DFT results

Task: estimate the DFT (PBEsol) result for CdZnS2 in P3m1.
Answer: lattice parameter along the a axis 3.940 Å, unit-cell parameter c 6.535 Å, D_calc 4.573 g/cm^3 and mean distance to the closest neighbouring atom 2.374 Å

Task: estimate the PBE+D3(BJ) result for PtSnS₄ in #12 (remark: doubtful).
Answer: hole effective mass (harmonic mean over directions) 0.596 m₀

Task: estimate the DFT (PBEsol) result for BST50 in #6 (ε_biax = +0.8% in the (100) plane).
Answer: E_strained − E_unstrained 0.878 meV per atom and average in-plane stress (tensile positive) 1.562 GPa

Q: What does DFT (PBE) give for TiZrN₂O in #8 (at p = 5 GPa)?
A: The electron effective mass is 1.15 m₀.

Q: What does DFT-LDA give for a sheet of Sb2Te3 (remark: without LO-TO splitting)?
A: The highest Γ-point phonon frequency is 180 cm⁻¹.

Q: What does revPBE+D3(BJ) give for α-Cs3Sb2Cl9 in P321 (at 4 GPa)?
A: The hole effective mass (harmonic mean over directions) is 0.918 m₀.

Q: What does LDA (VWN) give for PtSSe in #11 (remark: doubtful)?
A: The mean density of states in a window of roughly ±0.2 eV centred on EF is 0.172 states/eV per atom.

Q: What does r2SCAN meta-GGA give for Sr2TiMnO6 in Fm-3m?
A: The largest local spin magnetic moment μ_spin is 2.770 μB.

Task: estimate the DFT (PBEsol) result for B20 cobalt monosilicide in #198 (ε_biax = -3% in the (001) plane).
Answer: D_calc 7.091 g/cm^3, mean distance to the closest neighbouring atom 2.253 Å, minimum first-shell coordination distance d_min of Co 2.253 Å, distance from Co to its farthest first-shell neighbor 2.722 Å and lattice strain Δd/d0 of the (001) planes 2.667 %
In experiments on unstrained CoSi (cubic, P213), the density is 6.6 g/cm³.

Task: estimate the DFT (PBE) result for TiAl₂PbO₆ in #121.
Answer: ΔEf -2.3 eV atom⁻¹

Task: estimate the PET-OMAD-S (machine-learned potential) result for Pb₃Ba in #166 (ε_biax = -1.5% in the (0001) plane).
Answer: E_strained − E_unstrained 2.592 meV per atom and average in-plane stress (tensile positive) -0.896 GPa

Task: estimate the r2SCAN meta-GGA result for KNiF3 in P4/mmm (at 1.5 GPa).
Answer: lattice parameter along the a axis 3.987 Å, unit-cell parameter c 3.969 Å, D_calc 4.074 g/cm^3, mean distance to the closest neighbouring atom 2.154 Å and mean distance d_avg of the 6 nearest atoms from the Ni site 1.991 Å
Experiment gives KNiF3 (perovskite, Pm-3m) at ambient pressure a density of 3.99 g/cm³.

Q: What does PBE+U give for V₂NiBa₃O₉ in #194?
A: The mean atomic volume is 13 Å³ per atom.

Q: What does rev-vdW-DF2 give for Ca₂Rb₂Cl₅Br in #65?
A: The ΘD (elastic) is 240.2 K.

Q: What does DFT-LDA give for WC-type zirconium monotelluride (ε_biax = +1.5% in the (0001) plane)?
A: The mean Fermi velocity ⟨vF⟩ is 3.022 10⁵ m/s, the E_strained − E_unstrained is 4.238 meV per atom and the average in-plane stress (tensile positive) is 1.908 GPa.

Task: estimate the PBE+rVV10L result for NbSnSe4 in P2/m.
Answer: mean density of states in a window of roughly ±0.2 eV centred on EF 0.474 states/eV per atom

Q: What does DFT (PBEsol) give for ordered PdIn₁.₂₅Ga₀.₇₅ in #215?
A: The ΔEf is -0.4 eV atom⁻¹.

Task: estimate the DFT (PBEsol) result for BaBrI in #216 (at p = 4 GPa).
Answer: mean atomic volume 37 Å³ per atom

Task: estimate the DFT (PBEsol) result for WNi in P4/mmm.
Answer: softest optical mode frequency at q = 0 (negative if unstable) 174.3 cm⁻¹

Q: What does PET-MAD-S 1.6+D3(BJ) (machine-learned potential) give for ordered WSe₁.₅Te₀.₅ in #44 (remark: without LO-TO splitting)?
A: The highest Γ-point phonon frequency is 308 cm⁻¹.

Task: estimate the HSE06@PBE result for a 2D sheet of Sn₂Ge₂Se₅S₃ (both in-plane lattice constants changed by +2.4%).
Answer: calculated energy band gap 1.1 eV

Task: estimate the SevenNet-l3i5 (machine-learned potential) result for GeSiO4 in P321.
Answer: mean atomic volume 17 Å³ per atom

Task: estimate the r²SCAN+D3(BJ) result for MgCd2SnO4 in Amm2 (-2% uniaxial strain along [010]).
Answer: lattice parameter along the a axis 3.739 Å, cell parameter along the b axis 6.755 Å, unit-cell parameter c 9.302 Å, D_calc 6.105 g/cm^3, mean distance to the closest neighbouring atom 2.046 Å and minimum first-shell coordination distance d_min of Mg 1.939 Å

Task: estimate the DFT (PBE) result for WHfN₂ in #187 (uniaxial strain ∥ [0001]: -1.6%).
Answer: mean atomic volume 11 Å³ per atom